{"compound": "α-cristobalite SiO2(101) with 4.9 Q3 silanols (single Si-OH) per nm²", "system": "reaction O-SiMe3* + HfCl4 → O-HfCl3* + SiMe3Cl (inhibitor's displacement; following O-H* + SiMe3(NMe2) → O-SiMe3* + HNMe2; the grafted Si is bonded to one O of the surface), 1.63 nm² surface cell", "method": "transition-state theory on HSE06-D3(BJ)//r²SCAN+rVV10", "remark": "not checked against measurements", "log10 of the rate constant of crossing the barrier in s⁻¹ (from the adsorbed state, 400 °C)": -4.2}
{"compound": "Si(111), with one H on each top Si atom", "system": "etch step (*Si)3SiH + HF(g) + HF(g) → (*Si)3SiF + HF(g) + H2(g) (HF replacing H, with a second HF as the proton's relay), 1.15 nm² cell", "method": "transition-state theory on HSE06-D3(BJ)//r²SCAN+rVV10", "remark": "r2SCAN+rVV10 missed its lab check on barriers", "log10 of the rate constant of crossing the barrier in s⁻¹ (from the adsorbed state, 25 °C)": -11.8, "log10 of the rate constant of crossing the barrier in s⁻¹ (from the adsorbed state, 250 °C)": -2.0, "log10 of the rate constant of crossing the barrier in s⁻¹ (from the adsorbed state, 600 °C)": 3.1}
{"compound": "clean Si(001)-2×1", "system": "reaction C2H4(g) → C2H4* (addition to dangling bonds; one C atom bonds to each site) at the two atoms of one dimer (bare Ge and bare Ge), 2.36 nm² cell", "method": "transition-state theory on rev-vdW-DF2//r²SCAN+rVV10", "remark": "r2SCAN+rVV10 missed its lab check on barriers", "log10 of the rate constant of crossing the barrier in s⁻¹ (from the adsorbed state, 800 °C)": 10.8, "log10 of the rate constant of crossing the barrier in s⁻¹ (from the adsorbed state, 1000 °C)": 11.0}